Calculated properties

[rev-vdW-DF2] the reaction MoOF4(g) + 1/2 (CH3)2NNH2(g) → Mo(s) + CO(g) + 1/2 N2(g) + 4 HF(g) (remark: this method missed its lab check, putting depositions too far uphill): reaction energy (electronic) = 3.15 eV, thermodynamic driving force as ΔG of reaction at 200 °C, each gas at 1 bar = 0.23 eV, thermodynamic driving force as ΔG of reaction at 300 °C, each gas at 1 bar = -0.33 eV, thermodynamic driving force as ΔG of reaction at 400 °C, each gas at 1 bar = -0.89 eV
[rev-vdW-DF2] reaction RuF5(gas) + 5/6 (CH3)2NNH2(gas) ⟶ Ru(solid) + 5/3 HCN(gas) + 5 HF(gas) (remark: this method missed its lab check, putting depositions too far uphill): reaction energy (electronic) = -1.87 eV, thermodynamic driving force as ΔG of reaction at 200 °C, each gas at 1 bar = -5.37 eV, thermodynamic driving force as ΔG of reaction at 300 °C, each gas at 1 bar = -6.04 eV, thermodynamic driving force as ΔG of reaction at 400 °C, each gas at 1 bar = -6.70 eV